Computed values

CoFe (#74) | DFT (PBE) | lattice constant a 2.833 angstrom | cell parameter along the b axis 4.014 angstrom | unit cell dimension c 8.068 angstrom | mass density 8.309 g/cm³ | mean nearest-neighbour distance 2.452 angstrom | shortest interatomic distance 2.452 angstrom [experimental value: CoFe (phase not stated): density = 8.3 g/cm³ (Permendur, nominal 50% Co)]
ordered Sn0.25Si0.25Ge0.5 (#6), antimony substitutional on germanium (SbGe) (site 4 of 6), 8.33% Sb | r2SCAN meta-GGA | lattice constant a 7.215 angstrom | cell parameter along the b axis 4.160 angstrom | unit cell dimension c 10.19 angstrom | ⟨d_NN⟩ (dopant site, 4-fold coordination) 2.775 angstrom | change in average atomic volume 2.263 %
Si2CGe (#156) | DFT (PBEsol) | lattice constant a 3.409 angstrom | unit cell dimension c 5.942 angstrom | mass density 3.909 g/cm³ | mean nearest-neighbour distance 2.031 angstrom | shortest interatomic distance 1.907 angstrom
MgLa6In (#8) | DFT (PBE) | lattice constant a 13.16 angstrom | cell parameter along the b axis 3.752 angstrom | unit cell dimension c 12.37 angstrom | mass density 5.978 g/cm³ | mean nearest-neighbour distance 3.411 angstrom | conventional unit cell angle β 117.8 deg